First-principles data

CaTiMnP2 (I-4m2); r²SCAN (remark: doubtful: it relaxed to a cell whose proportions differ from the given one's by over 8%); formation enthalpy: -1.03 eV atom⁻¹
In4SnSb2Se (Ama2); HSE06 (remark: doubtful: it includes the strain energy of another functional's geometry); formation enthalpy: -0.23 eV atom⁻¹
Sn2Se3Te (P3m1); LDA (remark: doubtful: it includes the strain energy of another functional's geometry); formation enthalpy: -0.12 eV atom⁻¹
CClN (Imm2); rVV10; formation enthalpy: 0.24 eV atom⁻¹
SnGe4C7 (P3m1); PET-MAD-S 1.6 (machine-learned potential); formation enthalpy: 0.83 eV atom⁻¹
La3Au3Bi4 (I-43d); MACE-MPA-0 (machine-learned potential); formation enthalpy: -0.84 eV atom⁻¹
YHfNi2 (P4/mmm); MACE-MPA-0 (machine-learned potential); formation enthalpy: -0.42 eV atom⁻¹
AgCd2InS4 (I-42m); HSE06; formation enthalpy: -0.65 eV atom⁻¹
ZrGeSi2O8 (Pm); r²SCAN; formation enthalpy: -2.72 eV atom⁻¹
Sr5PbS6 (P-31m); WC (remark: doubtful: it includes the strain energy of another functional's geometry); formation enthalpy: -1.84 eV atom⁻¹
Ni4FeGa5 (P4/mmm); PBEsol; formation enthalpy: -0.37 eV atom⁻¹
Mg3Cu4Sn (I4/mmm); PBEsol; formation enthalpy: -0.07 eV atom⁻¹
Ag4SiCO6 (Pm); PBEsol; formation enthalpy: -1.06 eV atom⁻¹
LuMnRh2 (Pmmm); PET-OMat-S (machine-learned potential); formation enthalpy: -0.59 eV atom⁻¹
Cs4AsI (Imma); r²SCAN; formation enthalpy: -0.90 eV atom⁻¹
TiRe3S4Se4 (P3m1); LDA (remark: doubtful: it includes the strain energy of another functional's geometry); formation enthalpy: -0.50 eV atom⁻¹
Cs2PdTe2 (Immm); MACE-MPA-0 (machine-learned potential); formation enthalpy: -0.83 eV atom⁻¹
Al8P5As3 (Amm2); PET-OMat-S (machine-learned potential); formation enthalpy: -0.57 eV atom⁻¹
Sn2GePb (I-42d); SevenNet-0 (machine-learned potential); formation enthalpy: 0.12 eV atom⁻¹
Sc3O4At (P4/mmm); PBEsol; formation enthalpy: -3.06 eV atom⁻¹
Zr3TaCr8 (R3m); r²SCAN; formation enthalpy: 0.14 eV atom⁻¹
Al7P4Sb3 (R3); PBEsol; formation enthalpy: -0.34 eV atom⁻¹
Pd5In (C2/m); PET-OMat-S (machine-learned potential); formation enthalpy: -0.32 eV atom⁻¹
TaSi3C4 (Amm2); LDA (remark: doubtful: it includes the strain energy of another functional's geometry); formation enthalpy: 0.06 eV atom⁻¹